According to PET-MAD, anharmonic (SCPH), static frequency at 300 K, on a structure that the potential relaxed and DFT didn't, intermetallic Sc3Ni5Cu7Cd3 in P63mc, hexagonal (temperature: 300) has a static frequency of the lowest optical mode at Γ at 300 K by SCPH in a learned potential of 17 cm⁻¹. According to PET-MAD, anharmonic (SCPH), static frequency at 300 K, on a structure that the potential relaxed and DFT didn't, AgInS2 in R-3m (temperature: 300) has a static frequency of the lowest optical mode at Γ at 300 K by SCPH in a learned potential of 59 cm⁻¹.